Simulation summary

shorted capacitor of polar (Pca21) ZrO2 (001) on Ti-ended TiN(111) and under Mo(110), 8 cation planes thick, rock-salt TiN and bcc Mo strained to fit the film, abrupt single-domain model, polarization counted from cubic fluorite, at the top electrode | RPBE on r²SCAN+rVV10 geometries (remark: the same calculation in r2SCAN+rVV10 missed its lab check; a band edge is near the Fermi level in r2SCAN+rVV10, so carriers may spill into the film; electrons in the film probably pin an interface's barrier; includes any change in the interface's bonding) | switching-induced shift of the electron injection barrier (P away from minus toward the electrode): -0.17 eV
a shorted capacitor of polar (Pca21) Hf0.5Zr0.5O2 (111) between Pt(111) electrodes, 6 cation planes thick, ordered alloy, fcc Pt strained to fit the film, abrupt single-domain model, polarization counted from cubic fluorite, with 1/2 O removed for each outermost cation at its top interface, at the top electrode | PBEsol with a finer k-mesh on r²SCAN+rVV10 geometries (remark: the same calculation in r2SCAN+rVV10 missed its lab check; an electrode reconstructed; includes any change in the interface's bonding) | switching-induced shift of the electron injection barrier (P away from minus toward the electrode): -0.05 eV
short-circuited SrNbO3/PbZr0.5Ti0.5O3/SrNbO3 (001) capacitor with a tetragonal P4mm film and NbO2-terminated electrodes, 17 cation layers, PbO termination, chemically ordered alloy, cubic SrNbO3 perovskite electrodes coherently strained to the film in-plane, abrupt interfaces, single domain | r²SCAN+rVV10 (remark: this method missed its lab check; sensitive to spin; carriers spilled into the film in r2SCAN+rVV10, so barriers and fields reflect a pinned band edge, not the interface; electrons in the film probably pin an interface's barrier; includes any change in the interface's bonding) | switching-induced shift of the electron injection barrier (P away from minus toward the electrode): 0.47 eV
polar Pca2_1 Hf0.5Zr0.5O2(111) slab between the (0001) faces of two ruthenium electrodes shorted together, 6 cation planes thick, ordered alloy, hcp Ru strained to fit the film, abrupt single-domain model, polarization counted from cubic fluorite, with Zr in place of all the outermost cations at its top interface, at the bottom electrode | PBEsol on r²SCAN+rVV10 geometries (remark: the same calculation in r2SCAN+rVV10 missed its lab check; includes any change in the interface's bonding) | switching-induced shift of the electron injection barrier (P away from minus toward the electrode): -0.18 eV
short-circuited CoSi2/o-Hf0.5Zr0.5O2/CoSi2 heterostructure (polar Pca2_1 phase, Si-terminated electrodes, all layers (001)-oriented), 8 cation planes thick, ordered alloy, fluorite-type CoSi2 strained to fit the film, abrupt single-domain model, polarization counted from cubic fluorite, with 1/2 N added for each outermost cation at its top interface, at the top electrode | PBEsol with a finer k-mesh on r²SCAN+rVV10 geometries (remark: the same calculation in r2SCAN+rVV10 missed its lab check; the electrode is strained by up to 5.1%; includes any change in the interface's bonding) | switching-induced shift of the electron injection barrier (P away from minus toward the electrode): 0.25 eV
a shorted capacitor of polar (Pca21) Hf0.5Zr0.5O2 (001) between Mo(110) electrodes, 8 cation planes thick, ordered alloy, bcc Mo strained to fit the film, single domain, polarization counted from cubic fluorite, with Sn in place of all the outermost cations at its top interface, at the top electrode | r²SCAN+rVV10 (remark: this method missed its lab check; an interface reacted; includes any change in the interface's bonding) | switching-induced shift of the electron injection barrier (P away from minus toward the electrode): 0.70 eV | effective screening length: 0.063 Å
a shorted capacitor of wurtzite AlN (0001) between Ru(0001) electrodes, 8 cation planes thick, hcp Ru strained to fit the film, abrupt single-domain model, with 1 N added for each outermost cation at its top interface, at the bottom electrode | r²SCAN+rVV10 (remark: this method missed its lab check; includes any change in the interface's bonding) | switching-induced shift of the electron injection barrier (P away from minus toward the electrode): -0.08 eV | effective screening length: -0.003 Å
shorted capacitor of polar (Pca21) Hf0.5Zr0.5O2 (001) on Ti-ended TiN(111) and under Nb-ended NbN(111), 8 cation planes thick, ordered alloy, rock-salt TiN and rock-salt NbN strained to fit the film, abrupt single-domain model, polarization counted from cubic fluorite, at the top electrode | spin-polarized r²SCAN+rVV10 on geometries relaxed without spin (remark: the same calculation in r2SCAN+rVV10 missed its lab check; an electrode reconstructed; electrons in the film probably pin an interface's barrier; includes any change in the interface's bonding) | switching-induced shift of the electron injection barrier (P away from minus toward the electrode): 0.67 eV
shorted metal/Ga0.67Sc0.33N/metal structure ((0001)-oriented wurtzite film, Hf(0001) electrodes), 8-cation-layer film, minority cations ordered in zigzag chains, hcp-Hf electrodes strained to the film lattice, monodomain | PBEsol on r²SCAN+rVV10 geometries (remark: the same calculation in r2SCAN+rVV10 missed its lab check; an interface reacted; rough, as the potential in the film isn't linear; includes any change in the interface's bonding) | switching-induced shift of the electron injection barrier (P away from minus toward the electrode): -0.37 eV
tetragonal (P4mm) PbTiO3(001) sandwiched between short-circuited Cu(001) electrodes, TiO2-terminated film of 17 cation planes between fcc Cu electrodes strained to fit it, abrupt single-domain | r²SCAN+rVV10 (remark: this method missed its lab check; the electrode is strained by up to 8.7%; carriers spilled into the film in r2SCAN+rVV10, so barriers and fields reflect a pinned band edge, not the interface; includes any change in the interface's bonding) | switching-induced shift of the electron injection barrier (P away from minus toward the electrode): 1.04 eV | effective screening length: 0.070 Å
a shorted capacitor of polar (Pca21) Hf0.5Zr0.5O2 (001) between O-ended IrO2(100) electrodes, 8 cation planes thick, ordered alloy, rutile IrO2 strained to fit the film, abrupt single-domain model, polarization counted from cubic fluorite, with 1/2 O removed and 1/2 F added for each outermost cation at its top interface, at the top electrode | LDA on r²SCAN+rVV10 geometries (remark: the same calculation in r2SCAN+rVV10 missed its lab check; an electrode reconstructed; includes any change in the interface's bonding) | switching-induced shift of the electron injection barrier (P away from minus toward the electrode): 0.81 eV
shorted thin-film capacitor of wurtzite-structured Zn0.67Mg0.33O(0001) with Ni-terminated NiAl(001) as top and bottom electrodes, thickness 8 cation layers, zigzag-chain ordering of the minority cation, NiAl in the CsCl structure strained to the film's in-plane lattice, single domain, abrupt interfaces | PBEsol with a finer k-mesh on r²SCAN+rVV10 geometries (remark: the same calculation in r2SCAN+rVV10 missed its lab check; a band edge is near the Fermi level in r2SCAN+rVV10, so carriers may spill into the film; includes any change in the interface's bonding) | switching-induced shift of the electron injection barrier (P away from minus toward the electrode): -0.40 eV
a shorted capacitor of polar (Pca21) Hf0.5Zr0.5O2 (001) between W(110) electrodes, 8 cation planes thick, ordered alloy, bcc W strained to fit the film, abrupt single-domain model, polarization counted from cubic fluorite, with La in place of all the outermost cations and 1/2 O removed for each outermost cation at its top interface, at the bottom electrode | r²SCAN+rVV10 (remark: this method missed its lab check; includes any change in the interface's bonding) | switching-induced shift of the electron injection barrier (P away from minus toward the electrode): -0.50 eV | effective screening length: -0.042 Å
tetragonal (P4mm) BaTiO3(001) sandwiched between short-circuited Fe(001) electrodes, thickness 17 cation planes, terminated by TiO2, body-centered cubic iron strained to match the ferroelectric, abrupt junctions, single-domain state | r²SCAN+rVV10 (remark: this method missed its lab check; carriers spilled into the film in r2SCAN+rVV10, so barriers and fields reflect a pinned band edge, not the interface; electrons in the film probably pin an interface's barrier; includes any change in the interface's bonding) | switching-induced shift of the electron injection barrier (P away from minus toward the electrode): 0.25 eV
a shorted capacitor of polar (Pca21) ZrO2 (001) between W(110) electrodes, 8 cation planes thick, bcc W strained to fit the film, abrupt single-domain model, polarization counted from cubic fluorite, with 1 O added for each outermost cation at its top interface, at the bottom electrode | LDA on r²SCAN+rVV10 geometries (remark: the same calculation in r2SCAN+rVV10 missed its lab check; includes any change in the interface's bonding) | switching-induced shift of the electron injection barrier (P away from minus toward the electrode): -0.37 eV
short-circuited capacitor of orthorhombic Pca2_1 Hf0.5Zr0.5O2(001) with NbN(001) electrodes, single-domain ordered-alloy slab with 8 cation planes, rock-salt-structured NbN strained to match it, abrupt contacts, P = 0 for cubic fluorite | r²SCAN+rVV10 (remark: this method missed its lab check; the electrode is strained by up to 6.6%; includes any change in the interface's bonding) | switching-induced shift of the electron injection barrier (P away from minus toward the electrode): 1.19 eV | effective screening length: 0.131 Å